Computed values

formula; symmetry; system; functional; remark; result
Pd₂Si; P-62m; (10-10) facet, outer planes as cut: Si/Pd/Pd/Si at depths of 0.0/0.3/1.5/1.9 Å; optB88-vdW//rev-vdW-DF2; not checked against measurements; E_surf (at mid-range chemical potentials) 2.0 J/m2
low-density a-InGaZnO₄ model with ρ = 5.53 g·cm⁻³; -; In atom (bonded to 6 O at 2.11 to 2.30 Å), quenched, defect-free, sample ID 2; HSE06 on r2SCAN geometries; "such values missed their lab check, which had only other elements; a learned potential made the glass"; C_Q(¹¹⁵In) -133 MHz
tetragonal (P42/nmc) HfO2 with Al on 3.12% of the cation sites and Ta on 3.12% of the cation sites; -; stress-free, one quasi-random Hf30AlTaO64 cell; hybrid DFT (HSE06); "not checked against measurements; the tetragonal cell is distorted, and is tetragonal only on average; the cell is held, and may deform if free"; average high-frequency dielectric constant ε_∞ 4.35
Ni(CH2CHCH)Cp adsorbed on Ni/Si-terminated NiSi(111); -; -; r2SCAN+rVV10//rev-vdW-DF2; the same calculation in rev-vdW-DF2 missed its lab check; formation energy relative to Ni(s), CH₄(g) and H₂(g) 7.68 eV
Hf/Ru(0001) (single adatom); -; -; r2SCAN+rVV10; -; "shortest distance to an Ru atom at the most stable adsorption site 2.48 Å; adatom height at the lowest-energy site, relative to the outermost atom of the clean surface 1.90 Å; Bader charge at the preferred adsorption site 1.17 e; magnitude of the adatom's Hirshfeld magnetic moment (spin only) at the lowest-energy site 0.00 Bohr magnetons; ΔE_hcp-fcc -0.347 eV"
Si; -; complex of a carbon interstitial defect and a substitutional germanium dopant, charge +1, spin 1/2, about Cs symmetry, nucleus: Si with 1 C at 1.85 Å, 2 Si at 2.34 Å and 1 Ge at 2.50 Å, 1.85 Å from the atom with the most spin; hybrid DFT (HSE06); "sensitive to the k-mesh; rough, as it's sensitive to the k-mesh; the isotropic part lacks core polarization"; "isotropic HFCC of ²⁹Si 33.3 MHz; axial component b of the ²⁹Si hyperfine tensor (A∥ = a + 2b) -0.37 MHz"
clean (110) surface of tantalum; -; "surface Ta atom (bonded to H and 10 Ta, and to Cl of the adsorbate; 0.1 Å above the adsorbate-free surface's top heavy atom) beside reacted HCl (split into Cl (on Ta) and H (on Ta)), adsorbate coverage of 0.81 per nm²"; RPBE ΔSCF on r2SCAN+rVV10 geometries; other products may be lower; "binding energy of the Ta 4f7/2 photoemission line (zero at the Fermi level, calibrated using one measured line) 22.15 eV; Ta 4f7/2 BE shift from the substrate signal 0.58 eV"
near-interfacial oxygen vacancy in the Al₂O₃/Al₀.₂₅Ga₀.₇₅N(0001) system; -; Al₀.₂₅Ga₀.₇₅N(000-1)/a-Al₂O₃, N face, interface 2, 4.7 Å into a-Al₂O₃, site coordinated by 3 Al; hybrid DFT (HSE06); "one site in one model; this method missed its lab check"; A_iso(27Al) of the atom with the highest spin population, q = +1 309.8 MHz
interstitial hydrogen in amorphous indium zinc oxide (In:Zn = 5:1); -; 174-atom model no. 4; DD-PBE0; "a learned potential made the glass; the activation energy is too high, to judge by measurements"; percolation threshold energy for long-range hopping above the most stable site, charge state +1 1.51 eV
fluorinated wurtzite ZnO(10-10), with 11.9 F per nm²; -; reaction Zn(C2H5)2* → Zn vacancy + Zn(C2H5)2(g) at a top Zn atom (originally bonded to 4 F and 1 O), 1.34 nm² cell; HSE06-D3(BJ)//r2SCAN+rVV10; "not checked against measurements; a state may be metastable; the surface is metastable, as it has a lower form"; E_des of the etch product 1.38 eV
AlN; -; cobalt interstitial defect; hybrid DFT (HSE06); "a lower state may be missing; this method missed its lab check"; q_min (lowest stable charge state) -1 e
hydroxylated (0001) surface of α-Al₂O₃ with a bridging OH density of 15.3 nm⁻²; -; "surface O atom (bonded to Al, and to Ti of the adsorbate; accepting an H bond from O; 0.2 Å above the adsorbate-free surface's top heavy atom) beside the adsorbed product of the step O-H* + O-TiCl3* → (O)2TiCl2* + HCl (earlier: TiCl4 binds at O-H and loses Cl as HCl), adsorbate coverage of 0.73 per nm²"; PBEsol ΔSCF on r2SCAN+rVV10 geometries; "its lab check passed, but had no case like this; the product may have lower forms"; "O 1s binding energy (referenced to the vacuum level of the adsorbate-free surface, calibrated to one measured line) 534.55 eV; O 1s BE shift from the substrate signal 0.21 eV"
amorphous indium gallium oxide with an atomic In:Ga ratio of 3:1; -; "O atom (neighbours In at 2.05 Å (which has 4 O), In at 2.11 Å (6 O), In at 2.13 Å (4 O); 2.97 Å from the defect) at an O vacancy holding one H (charge -1; as H on metal; the missing O was bonded to 2 In and 1 Ga; nearest metals In at 2.0 Å, In at 2.0 Å, In at 3.4 Å, In at 3.4 Å and In at 3.5 Å)"; LAK on r2SCAN geometries; "such values missed their lab check; a learned potential made the glass; metals trap two of the electrons, and in HSE06 such forms are almost never as stable as charge +1"; "¹⁷O quadrupole coupling constant (C_Q) 4.79 MHz; η (EFG) 0.35"
adlayer of RuCp on Ru/Si-terminated CsCl-type RuSi(110); -; supercell area of 0.97 nm²; RPBE//rev-vdW-DF2; "not checked against measurements; lies above a mixture of thinner and denser layers in rev-vdW-DF2"; adsorbate formation energy averaged over the layer, 2.1 nm⁻², with chemical potentials set by Ru(s), CH₄(g) and H₂(g) 6.68 eV
GaAs (F-43m) with Mg on 6.25% of the Ga sites (1.4×10²¹ cm⁻³); -; periodic array of neutral dopants, at the undoped r2SCAN lattice, no spin-orbit coupling; TASK on r2SCAN geometries; not checked against measurements; Fermi energy below the valence band edge for jellium doping of the pure host to the same hole density 0.362 eV
amorphous In-Ga-Zn oxide (In:Ga:Zn = 3:1:1); -; "O atom (bonded to 3 In and 1 Zn; 3.33 Å from the defect) at an O vacancy (charge 0; the missing O was bonded to 2 In and 2 Zn; nearest metals In at 1.8 Å, Zn at 2.0 Å, Zn at 2.1 Å, In at 2.4 Å and Zn at 3.2 Å)"; HSE06 on r2SCAN geometries; "such values missed their lab check; a learned potential made the glass"; ¹⁷O quadrupole coupling constant (C_Q) 2.30 MHz